First-principles data

amorphous InGaZnO4 (cooled at 270 K/ps), O atom (neighbours Zn at 1.89 Å (which has 4 O), Zn at 1.90 Å (4 O), Zn at 1.99 Å (4 O), Zn at 2.10 Å (5 O)), defect-free, quenched sample 6
functional: HSE06 ΔSCF on r2SCAN geometries
remark: not checked against measurements; a learned potential made the glass
core-level O 1s binding-energy shift (relative to its element's mean in the defect-free film): -0.20 eV